Simulation summary

LAK on r2SCAN geometries gives an O atom (bonded to 1 In and 3 Ga; 2.82 Å from the defect) at an O vacancy holding one H (charge +1; as H on metal; the missing O was bonded to 3 Ga; nearest metals Ga at 2.0 Å, Ga at 2.1 Å, Ga at 2.2 Å, In at 3.5 Å and In at 3.7 Å) in a-InGaO (In:Ga = 1:5) (remark: such values missed their lab check; a learned potential made the glass; the sign means little, as η is near 1) a ¹⁷O NMR quadrupolar coupling parameter C_Q of -2.57 MHz.
ωB97M-V/SMD//B3LYP-D4 gives HF2⁻ attack, with NH4⁺, on the Si-Si bond of SiH2-Si in water, at an edge site of a ten-atom Si cluster capped with H that models a Si(100) surface (associative reaction path, 1 M etchant as a preformed complex, 3 added explicit waters) (remark: this method missed its lab check; no saddle was found, so a constrained structure stands in for it) an electronic energy of the second transition state (Si–Si bond breaking) with respect to the isolated reactants of 51.8 kJ mol⁻¹.
TASK predicts that oxygen interstitial near the heterointerface of an amorphous Al2O3 film on amorphous SiO2 (z = 2.0 Å into a-Al2O3 (z = 0 at interface 1), bonding neighbors: q = +1, 1 Al + 1 O, and q = -2, 3 Al) (remark: one site in one model; shallow levels aren't counted; includes a wider rearrangement of the stack; its depth differs with its charge) has a most stable defect charge state with the Fermi energy at the amorphous Al2O3 valence-band edge of 0.00 e and a stable charge state at the CBM of amorphous Al2O3 of -2 e.
ωB97M-V/SMD//B3LYP-D4 gives aqueous-phase Si–C scission by HF2⁻ in the SiF3-C(SiH3)3 cluster model of SiC or SiCO (1 M etchant, 3 more waters treated explicitly, associative channel) (remark: this method missed its lab check; in ωB97M-V/SMD it lies below a neighboring minimum, so is no barrier from that side) a ΔG_TS4 relative to the sum of the isolated reactants (transfer of 2 H, T = 25 °C) of 69.7 kJ mol⁻¹.
HISS predicts that niobium incorporated on the hafnium sublattice paired with a hydrogen interstitial in monoclinic HfO2 (No. 14) (total spin moment of 0 μB in the 0 charge state and 1 μB in the -1 charge state) (remark: such values missed their lab check) has a vertical photoluminescence energy for electron capture at charge 0 of 0.86 eV and a vertical absorption energy for exciting an electron from the defect at charge -1 to the conduction band of 2.83 eV.
r2SCAN ΔSCF on HSE06 geometries gives an O atom (bonded to 1 P at 1.63 Å and 1 Si at 1.64 Å with an angle of 135°; bonded to the added P; 5.6 Å into the amorphous SiO2 from the other interface) at a Si dangling bond (backed by three O) with P in place of the Si (charge 0; 5.9 Å into the amorphous SiO2 from the interface) in a stack of nitrided Si(001)/SiO2 stack (remark: atoms' shifts narrowly missed their lab check; one small model of the interface) an O 1s CLS vs. the same atom with the defect absent of 0.00 eV.
r2SCAN+rVV10 gives sphalerite-type ZnO with Ge occupying 2.08% of the cation sublattice and compensating vacancies occupying 2.08% of it (cell and ions relaxed to zero stress, single Zn46GeO48 SQS cell) a Q_Bader(Zn), mean of 1.28 e, a Q_Bader(Ge), mean of 2.42 e and a Q_Bader(O), mean of -1.28 e.
r2SCAN gives a Si dangling bond (backed by two C and one O) with added H near the interface of SiO2 on 3C-SiC(001) (0.8 Å into the 3C-SiC from interface 2) (remark: one site in one model; a lower structure may be missing; the same calculation in HSE06 missed its lab check) a binding energy (positive if bound) relative to interstitial H 3.5 Å into the 3C-SiC (Fermi level at the VBM of 3C-SiC) of 0.55 eV, a binding energy (positive if bound) relative to interstitial H 3.5 Å into the 3C-SiC (Fermi level at mid-gap of 3C-SiC) of 2.27 eV and a binding energy (positive if bound) relative to interstitial H 3.5 Å into the 3C-SiC (Fermi level at the CBM of 3C-SiC) of 3.01 eV.
LC-ωPBE-D3(BJ)/SMD//B3LYP-D4 predicts that Ge–Si bond oxidation in GeH2F-SiH3 (SiGe cluster model) by aqueous H2O2 (1 M etchant, +3 explicit H2O, multi-step oxidation) (remark: this method missed its lab check; the change with temperature is unreliable; ωB97M-V's barriers for Ge and SiGe are far above those from measured etch rates) has a base-10 logarithm of the per-bond Eyring rate in s⁻¹ at 80 °C and an etchant concentration of 1 mol L⁻¹ of -6.8.
r2SCAN gives polar o-Hf0.5Zr0.5O2 co-doped on the cation sublattice with Al (6.25%) and P (6.25%) (no applied stress, random alloy modelled by one Hf14Zr14Al2P2O64 SQS, single-domain, axis convention: 1 the longest axis, 3 parallel to P on the fluorite-referenced branch) (remark: not checked against measurements; uncertain, as one strain is very soft) a piezoelectric charge constant d31 of -10.5 pm/V, a piezoelectric charge constant d32 of -4.1 pm/V, a piezoelectric charge constant d15 of -10.9 pm/V and a piezoelectric charge constant d24 of 5.4 pm/V.
HSE06 predicts that zinc incorporated on the gallium sublattice paired with a fluorine interstitial in wurtzite GaN (No. 186) (lowest-energy configuration for each charge state) (remark: not checked against measurements) has a V_rel (q = -1, E_F = VBM) of 11.8 Å^3, a relaxation volume for q = -1, E_F at the CBM of 5.7 Å^3, a linear strain dependence of the formation energy under in-plane biaxial tension on (001), defect charge -1, Fermi level pinned at the valence band edge of -144 meV/%, a minimum ∂E_form/∂ε over orientations, uniaxial tension along [100] with lateral relaxation, charge state -1, Fermi level at E_v of -54 meV/% and a strain coefficient of the formation energy (tension positive) for uniaxial loading along [100] with free lateral relaxation, most positive over orientations, charge -1, Fermi level at E_V of -46 meV/%.
HSE06 at r2SCAN's lattice predicts that a selenium-site vacancy paired with a hydrogen interstitial in sphalerite SeZn (charge -1, C2v symmetry, local vibrational mode: the highest of 3, an asymmetric Zn-H-Zn stretch) (remark: the cell may be too small; rough, as the stretch pulls hard on its neighbours) has a harmonic mode frequency ω (64-site supercell, Brillouin zone sampled at one point) of 1417 cm-1.
binary-encounter-Bethe (BEB) theory on G0W0 levels//ωB97X-D3(BJ) gives gaseous SiH3(tBu) (name: (tert-butyl)silane) (remark: not checked against measurements) a Maxwell-averaged electron ionisation rate coefficient ⟨σv⟩ at T_e = 2 eV of 2.8e-16 m³/s, a Maxwell-averaged electron ionisation rate coefficient ⟨σv⟩ at T_e = 3 eV of 2.7e-15 m³/s, a Maxwell-averaged electron ionisation rate coefficient ⟨σv⟩ at T_e = 5 eV of 2e-14 m³/s and a Maxwell-averaged electron ionisation rate coefficient ⟨σv⟩ at T_e = 10 eV of 1.1e-13 m³/s.
r2SCAN+rVV10 gives the band of the bend of SiH bonded to Ge and two Si (2 modes per cell) beside the reacting site before the step GeH4(g) → GeH3* + H* (at two bonded surface atoms (bare Ge and bare Ge)) on otherwise H-terminated Si(110) (supercell cross-section 1.3 nm²) (remark: not checked against measurements) an out-of-plane IR intensity per cell of 1.3 km/mol.
r2SCAN+rVV10 gives the reaction W(CO)5* + CO(g) → W(CO)6* at the added W atom (originally bonded to 4 W) on W(110) (one adatom) (1.77 nm^2 surface supercell) (remark: not checked against measurements; a state may be metastable) a reaction energy for uptake of the ligand of -0.95 eV.
G0W0@ωB97X-D3(BJ)//ωB97X-D3(BJ) gives gaseous RhBr(CO) (name: bromo(carbonyl)rhodium) (remark: not checked against measurements) a vertical ionization energy from occupied level 13 (counted from the HOMO, degenerate levels as one) of 22.6 eV and a vertical ionization energy from occupied level 14 (counted from the HOMO, degenerate levels as one) of 36.2 eV.